DFT results

FeSeTe [Pmn21], (1 0 0) surface plane, 5.6 Å thick film
functional: PBEsol
remark: doubtful: it includes the strain energy of another functional's geometry
surface energy: 1.11 J/m²

Pt2SSe3 [Cm], (0 1 0) surface plane, 5.6 Å thick film
functional: PBEsol
surface energy: 1.02 J/m²

CdZnSeTe [R3m], (11-20) surface, 6.5 Å film
functional: PBEsol
surface energy: 0.35 J/m²

Cu2Ge2La [I4/mmm], (1 0 0) surface plane, 8.4 Å thick film
functional: PBEsol
surface energy: 1.49 J/m²

GaInO3 [R-3], (0001) surface plane, 4.7 Å thick film
functional: PBE+D3
remark: doubtful: it includes the strain energy of another functional's geometry
surface energy: 1.54 J/m²

AsPRu2 [Pmc21], (0 1 0) surface plane, 12.9 Å thick film
functional: PBE
surface energy: 1.86 J/m²

WMo [C2/m], (100) surface, 8.9 Å film
functional: r²SCAN+SOC
remark: doubtful: it includes the strain energy of another functional's geometry
surface energy: 3.29 J/m²

AlN2Sc [P3m1], (11-20) surface plane, 6.7 Å thick film
functional: PBEsol
surface energy: 1.58 J/m²